First-principles data

cubic AuSnSb [F-43m, #216], Ge-for-Sb substitution (Ge_Sb), 1 in 8
functional: mBEEF
remark: doubtful: it includes the strain energy of another functional's geometry
ΔE_sub: 0.23 eV

rhombohedral La2PoH4 [R-3m, #166], Bi-for-Po substitution (Bi_Po), 1 in 4
functional: PET-MAD-S 1.6 (machine-learned potential)
ΔE_sub: 1.39 eV

kagome-staircase Ni3V2O8, Li-for-vanadium substitution (Li_V), 1 in 4
functional: DFT-HSE06
remark: doubtful: it includes the strain energy of another functional's geometry
ΔE_sub: 9.60 eV

tetragonal GaSn2Sb [I-42d, #122], In-for-Ga substitution (In_Ga), 1 in 8
functional: DFT-PBEsol
ΔE_sub: 0.25 eV

orthorhombic CaCu2As2 [Cmme, #67], Zn-for-Cu substitution (Zn_Cu) (5-fold site), 1 in 12
functional: DFT-r2SCAN
ΔE_sub: 0.12 eV

trigonal RuCu3Al6 [P3m1, #156], In-for-Al substitution (In_Al) (site 1 of 6), 1 in 18
functional: DFT-PBEsol
ΔE_sub: 0.63 eV

orthorhombic NbPdSi [Pnma, #62], Co-for-Pd substitution (Co_Pd), 1 in 8
functional: DFT-HSE06
ΔE_sub: 0.87 eV

tetragonal Ba2NdCu2NbO8 [P4/mmm, #123], Sr-for-Ba substitution (Sr_Ba), 1 in 4
functional: DFT-PBEsol
ΔE_sub: 0.19 eV

tetragonal CdSnS2 [P4/mmm, #123], Ga-for-Sn substitution (Ga_Sn), 1 in 8
functional: r2SCAN+rVV10
ΔE_sub: -0.05 eV

cubic ScTaCr4 [F-43m, #216], Hf-for-Sc substitution (Hf_Sc), 1 in 4
functional: mBEEF
ΔE_sub: -0.76 eV

HfZr3Sn2N2 [P3m1], Ti substituting for Zr (site 1 of 3), 1 in 12
functional: r2SCAN+SOC
ΔE_sub: 0.27 eV

orthorhombic Sc2CoAs [Amm2, #38], Zn-for-As substitution (Zn_As), 1 in 6
functional: DFT-r2SCAN
ΔE_sub: 2.54 eV

rhombohedral BiFeO3 [R3c, #161], Na-for-Fe substitution (Na_Fe), 1 in 8
functional: r2SCAN+rVV10
ΔE_sub: 1.76 eV

Mn3Rh2Se8 [C2/m], Ir substituting for Rh, 1 in 4
functional: r2SCAN+rVV10
remark: not the ground state; doubtful: it includes the strain energy of another functional's geometry
ΔE_sub: 0.59 eV

Sn2Ge4Te7 [R-3m], Si substituting for Ge (site 2 of 2), 1 in 16
functional: DFT-r2SCAN
remark: doubtful: it includes the strain energy of another functional's geometry
ΔE_sub: 0.52 eV

half-Heusler VRuSb, Mn-for-Ru substitution (Mn_Ru), 1 in 8
functional: SCAN+rVV10
remark: doubtful
ΔE_sub: 1.07 eV